Compound & Space group & Functional & Result \\
\hline
Mo2Fe6P3 & Pmmn & DFT-r2SCAN & nearest neighbours (Fe–P) 2.17 Å; nearest neighbours (Mo–P) 2.44 Å \\
Fe11Si & Cmmm & DFT-r2SCAN & nearest neighbours (Fe–Fe) 2.45 Å; nearest neighbours (Fe–Si) 2.47 Å \\
FePd3Cu2 & P4/mmm & DFT-r2SCAN & nearest neighbours (Pd–Cu) 2.58 Å; nearest neighbours (Fe–Pd) 2.60 Å \\
PbMnPuO5 & C2/c & r2SCAN+U & nearest neighbours (Pu–O) 1.96 Å; nearest neighbours (Mn–O) 1.99 Å; nearest neighbours (Pb–O) 2.32 Å \\
W3O8 & P2/c & r2SCAN+U & nearest neighbours (W–O) 1.78 Å \\
ScPtGe & Pnma & DFT-r2SCAN & nearest neighbours (Pt–Ge) 2.48 Å; nearest neighbours (Sc–Pt) 2.89 Å \\
Ta2NbGa & P4/mmm & DFT-r2SCAN & nearest neighbours (Ta–Ga) 2.80 Å; nearest neighbours (Ta–Nb) 2.84 Å \\
Ta2Se3 & C2/m & r2SCAN+rVV10 & nearest neighbours (Ta–Se) 2.56 Å \\
Sc6AgAl5 & Cmmm & DFT-r2SCAN & nearest neighbours (Sc–Ag) 2.93 Å; nearest neighbours (Sc–Al) 2.93 Å \\
K3Na3PbI8 & R-3m & r2SCAN+rVV10 & nearest neighbours (Na–I) 3.22 Å; nearest neighbours (Pb–I) 3.25 Å; nearest neighbours (K–I) 3.46 Å \\
C4H7NO4 & C2/c & r2SCAN+rVV10 & nearest neighbours (H–N) 1.03 Å; nearest neighbours (H–O) 1.04 Å; nearest neighbours (C–H) 1.09 Å; nearest neighbours (C–O) 1.23 Å \\
EuCl3·6H2O & P2/c & r2SCAN+rVV10 & nearest neighbours (O–H) 0.97 Å; nearest neighbours (H–Cl) 2.11 Å; nearest neighbours (Eu–O) 2.39 Å \\
Ba4MgAu & P21/m & DFT-r2SCAN & nearest neighbours (Ba–Au) 3.32 Å; nearest neighbours (Ba–Mg) 3.55 Å \\
Ba6AuI3Br2 & C2/m & r2SCAN+rVV10 & nearest neighbours (Ba–Au) 3.22 Å; nearest neighbours (Ba–Br) 3.33 Å; nearest neighbours (Ba–I) 3.50 Å \\
Y2CoGa10 & I4/mmm & DFT-r2SCAN & nearest neighbours (Ga–Ga) 2.40 Å; nearest neighbours (Co–Ga) 2.45 Å; nearest neighbours (Y–Ga) 3.05 Å \\
Ca3PbPo4 & Pmmm & r2SCAN+rVV10 & nearest neighbours (Ca–Po) 3.24 Å; nearest neighbours (Pb–Po) 3.27 Å \\
Rb2GaNpS5 & Cmc21 & r2SCAN+rVV10 & nearest neighbours (Ga–S) 2.13 Å; nearest neighbours (Np–S) 2.42 Å; nearest neighbours (Rb–S) 3.20 Å \\
CaZrCu2 & P4/mmm & DFT-r2SCAN & nearest neighbours (Zr–Cu) 2.75 Å; nearest neighbours (Ca–Cu) 3.15 Å \\
Sc4AsP2S & P2/m & DFT-r2SCAN & nearest neighbours (Sc–P) 2.64 Å; nearest neighbours (Sc–S) 2.69 Å; nearest neighbours (Sc–As) 2.70 Å \\
Sc6Cu5Ge & Immm & DFT-r2SCAN & nearest neighbours (Sc–Cu) 2.74 Å; nearest neighbours (Sc–Ge) 2.83 Å \\
Ni4O(PO4)2 & P21/c & r2SCAN+U & nearest neighbours (P–O) 1.52 Å; nearest neighbours (Ni–O) 1.91 Å \\
SrAc2Se4 & I-42d & r2SCAN+rVV10 & nearest neighbours (Ac–Se) 3.14 Å; nearest neighbours (Sr–Se) 3.14 Å \\
V2Fe3Co4 & C2/m & DFT-r2SCAN & nearest neighbours (Co–Co) 2.45 Å; nearest neighbours (Fe–Co) 2.45 Å; nearest neighbours (V–Fe) 2.48 Å \\
Na2RuH6 & Cmcm & DFT-r2SCAN & nearest neighbours (Ru–H) 1.65 Å; nearest neighbours (Na–H) 2.26 Å \\